First-principles data

MnxSc1−xNi (x = 0.733) [Pm-3m], random substitutional alloy by DFT-r2SCAN -> average Mn–Ni bond length 2.57 Å, average Sc–Ni bond length 2.63 Å
Mn4Al13Si4 [F-43m], (110) surface, ending in Mn2Al5Si2 over MnAl4 by DFT-r2SCAN -> work function 4.4 eV